First-principles data

- excess carbon atom in a-Ti35Al15N50, in one cell, at the most stable site, with nearby atoms Al 1.91, Ti 2.04, Ti 2.07, Ti 2.14, Ti 2.32 Å away, without zero-point energy: PBEsol on rescaled r²SCAN geometries (remark: not checked against measurements; a site's energy may be too low, if the glass itself settled; a most stable site has a host atom moved to another place, and a lower one may have been missed; a learned potential made the glass) ΔE_sol per atom at the most stable site, referenced to diamond -0.32 eV
- excess nitrogen atom in a-Ti35Al15N50, in one cell, at the most stable site, with nearby atoms Al 1.88, Ti 2.05, Ti 2.08, Ti 2.09, Ti 2.09 Å away, without zero-point energy: PBEsol on rescaled r²SCAN geometries (remark: not checked against measurements; a learned potential made the glass) solution energy per atom at the energetically most favourable site, relative to N2(g) -1.77 eV
- excess oxygen atom in a-W39Si23N38, in one cell, at the most stable site, with nearby atoms Si 1.61, Si 1.62, N 2.50 Å away, without zero-point energy: DFT-r2SCAN (remark: not checked against measurements; a site's energy may be too low, if the glass itself settled; a cell of the glass isn't fully settled; a most stable site has a host atom moved to another place, and a lower one may have been missed; a learned potential made the glass) solution energy E_sol at the lowest-energy site (per atom, referenced to triplet O2 gas) -3.67 eV
- excess bromine atom in a-Ru50Ta50, in one cell, at the most stable site, with nearby atoms Ru 2.43, Ru 2.49, Ta 2.50, Ru 2.63, Ta 2.65, Ta 2.72, Ta 3.20 Å away, without zero-point energy: RPBE on rescaled r²SCAN geometries (remark: not checked against measurements; a most stable site has a host atom moved to another place, and a lower one may have been missed; a learned potential made the glass) solution energy per atom at the energetically most favourable site, relative to Br2(g) 1.90 eV
- an extra S atom in amorphous MoN, in one cell, at the most stable site, with nearby atoms Mo 2.32, Mo 2.41, Mo 2.53, Mo 2.58, N 2.63, N 2.64 Å away, without zero-point energy: PBEsol on rescaled r²SCAN geometries (remark: not checked against measurements; a cell of the glass isn't fully settled; a most stable site has a host atom moved to another place, and a lower one may have been missed; a learned potential made the glass) solution energy E_sol at the lowest-energy site (per atom, referenced to triplet S2 gas) -2.17 eV
- excess carbon atom in a-Ta50N32O18, in one cell, at the most stable site, with nearby atoms Ta 2.09, Ta 2.10, Ta 2.20, Ta 2.21, Ta 2.22, Ta 2.27 Å away, without zero-point energy: RPBE on rescaled r²SCAN geometries (remark: not checked against measurements; a most stable site has a host atom moved to another place, and a lower one may have been missed; a learned potential made the glass) ΔE_sol per atom at the most stable site, referenced to diamond -1.12 eV
- an extra H atom in amorphous Ta50C25N25, in one cell, at the most stable site, with nearby atoms Ta 1.95, Ta 1.96, C 2.51 Å away, without zero-point energy: RPBE on rescaled r²SCAN geometries (remark: not checked against measurements; a learned potential made the glass) solution energy per atom at the energetically most favourable site, relative to H2(g) -0.14 eV